Simulation summary

optB86b-vdW on r²SCAN geometries gives dissolved Ir in CuAl2 (I4/mcm, No. 140) (chemical potentials bounded by the elemental phases or spontaneous vacancy formation, competing compounds not considered) (remark: the same calculation in r2SCAN missed its lab check; this route is in doubt) an equilibrium Ea for Al-vacancy-assisted diffusion from the ground-state site, Cu-rich of 2.93 eV and an equilibrium activation energy Q for diffusion via Al vacancies in the Al-rich limit, measured from its lowest-energy site of 3.89 eV.

r2SCAN gives dissolved Na in TiAl3 (I4/mmm, No. 139) (chemical potentials bounded by the elemental phases or spontaneous vacancy formation, competing compounds not considered) (remark: this method missed its lab check; this route is in doubt) an equilibrium Ea for Al-vacancy-assisted diffusion from the ground-state site, Ti-rich of 3.08 eV and an equilibrium activation energy Q for diffusion via Al vacancies in the Al-rich limit, measured from its lowest-energy site of 5.04 eV.